Computed values

crystal & space group & functional & remark & highest Γ-point phonon frequency [cm-1] \\
\hline
Ta2PtAl3 & R-3m & PBEsol & without LO-TO splitting & 550 \\
Nb$_{2}$VB$_{4}$ & Immm, no. 71 & r²SCAN & without LO-TO splitting & 914 \\